hexagonal Bi2Si3O9 (space group P63/m, No. 176) / r2SCANh (remark: without LO-TO splitting) / highest-frequency Γ mode without LO–TO splitting: 1092 cm^-1